Calculated properties

With PET-OMat-S+D3(BJ) (machine-learned potential), we obtain for In₃Ga₄Sb₇ in R3m, #160 a shear modulus (Hill average) of 21.01 GPa, a Young's modulus (Hill average) of 54.26 GPa, an elastic constant C11 of 75.27 GPa, an elastic constant C12 of 29.28 GPa, an elastic constant C13 of 24.54 GPa and an elastic constant C33 of 83.38 GPa.
Calculations on SrCaPd2O6 in Amm2 with SevenNet-0+D3(BJ) (machine-learned potential) (remark: doubtful: it relaxed to a cell whose proportions differ from the given one's by over 8%) yield a shear modulus (Hill average) of 60.73 GPa, a Young's modulus (Hill average) of 158.0 GPa, a highest zone-centre vibration of the computed cell of 556.4 cm⁻¹, an energy of mixing from CaPdO3 and SrPdO3 in the Cmcm structure of 2.472 meV/atom, a Poisson's ratio (Hill average) of 0.301 and a longitudinal speed of sound in a polycrystal of 5.895 km/s.
Calculations on KNa2Sb in Fm-3m with PBEsol+D3(BJ) yield a shear modulus (Hill average) of 18.37 GPa, a Young's modulus (Hill average) of 43.57 GPa, an elastic constant C11 of 39.05 GPa, an elastic constant C12 of 15.16 GPa and an elastic constant C44 of 24.51 GPa.
Calculations on Mo₂RhPt in P4/mmm, #123 with PET-OMAD-S (machine-learned potential) yield a shear modulus (Hill average) of 157.3 GPa, a Young's modulus (Hill average) of 395.6 GPa, an elastic constant C11 of 406.2 GPa, an elastic constant C12 of 232.1 GPa, an elastic constant C13 of 177.8 GPa and an elastic constant C33 of 463.9 GPa.